DFT results

hexagonal NbReSi in P-62m was studied in SCAN, where its mean density of states in a window of roughly ±0.4 eV centred on E_F equals 0.532 states/eV per atom.

Within optB88-vdW, a neutral Mo interstitial in W2MoReS8 in Pmm2 (24-atom cell) is found to have a mean density of states in a window of roughly ±0.4 eV centred on E_F of 0.315 states/eV per atom.

Fe7CoNi6 in P4/mmm was studied in AM05, where its mean density of states in a window of roughly ±0.4 eV centred on E_F equals 0.978 states/eV per atom, its spin polarization near the Fermi level equals -17.35 % and its maximum local spin moment equals 2.532 Bohr magnetons.

Zn substituting for Ag in AuAgSb in P4/nmm (1 in 8) was studied in GGA-PBEsol, where its mean density of states in a window of roughly ±0.4 eV centred on E_F equals 0.299 states/eV per atom.